Simulation summary

We ran DFT (r2SCAN) on an H atom (of a hydroxyl; nearest O at 0.971 and 1.97 Å; its O has Zn at 2.07 Å (which has 5 O), In at 2.30 Å (5 O)) at interstitial H (charge -1; as a hydroxyl; nearest metals Zn at 2.4 Å, Ga at 2.4 Å, Zn at 2.5 Å, In at 2.7 Å and In at 2.8 Å) in amorphous InGaZnO4 (remark: such values missed their lab check, which had only other elements; a learned potential made the glass; metals trap two of the electrons, and in HSE06 such forms are almost never as stable as charge +1) and found that its ²H quadrupole coupling constant C_Q is 0.275 MHz and its asymmetry η_Q of the quadrupole coupling tensor is 0.04.